Calculated properties

Formula	Case	Functional	Result
gaseous SnH2(C2H4)	name: (ethylene)dihydridotin	ωB97M-V//ωB97X-D3(BJ)	Sn 5p character of the orbital vacated on vertical ionization 53 %; Sn 5s character of the orbital vacated on vertical ionization 23 %; H 1s character of the orbital vacated on vertical ionization 16 %; C 2p character of the orbital vacated on vertical ionization 7 %; hole-orbital RMS radius (vertical ionisation) 1.9 Å
gaseous SnHMe	name: hydrido(methyl)tin	ωB97M-V//ωB97X-D3(BJ)	Sn 5p character of the orbital vacated on vertical ionization 48 %; Sn 5s character of the orbital vacated on vertical ionization 21 %; C 2p character of the orbital vacated on vertical ionization 16 %; H 1s character of the orbital vacated on vertical ionization 11 %; hole-orbital RMS radius (vertical ionisation) 1.9 Å
gaseous SnMe(SiH3)	name: methyl(silyl)tin	ωB97M-V//ωB97X-D3(BJ)	Sn 5p character of the orbital vacated on vertical ionization 48 %; Sn 5s character of the orbital vacated on vertical ionization 17 %; Si 3p character of the orbital vacated on vertical ionization 16 %; H 1s character of the orbital vacated on vertical ionization 8 %; C 2p character of the orbital vacated on vertical ionization 5 %; share of the vertical-ionization hole orbital not accounted for by the isolated atoms' occupied shells 4 %
gaseous SnMe2(OH)	name: hydroxodimethyltin	ωB97M-V//ωB97X-D3(BJ)	Sn 5p character of the orbital vacated on vertical ionization 47 %; Sn 5s character of the orbital vacated on vertical ionization 18 %; C 2p character of the orbital vacated on vertical ionization 15 %; O 2p character of the orbital vacated on vertical ionization 10 %; H 1s character of the orbital vacated on vertical ionization 4 %; share of the vertical-ionization hole orbital not accounted for by the isolated atoms' occupied shells 4 %
gaseous SnH2I	name: dihydridoiodotin	ωB97M-V//ωB97X-D3(BJ)	Sn 5p character of the orbital vacated on vertical ionization 53 %; I 5p character of the orbital vacated on vertical ionization 19 %; Sn 5s character of the orbital vacated on vertical ionization 14 %; H 1s character of the orbital vacated on vertical ionization 11 %; hole-orbital RMS radius (vertical ionisation) 2.0 Å
gaseous Sn(CF3)	name: (trifluoromethyl)tin	ωB97M-V//ωB97X-D3(BJ)	Sn 5p character of the orbital vacated on vertical ionization 93 %; share of the vertical-ionization hole orbital not accounted for by the isolated atoms' occupied shells 4 %; hole-orbital RMS radius (vertical ionisation) 1.8 Å